| Crystal | Space group | Method | Volume [Å³ per atom] |
|---|---|---|---|
| TiPb3O5 | P2_1 | r²SCANh | 18 |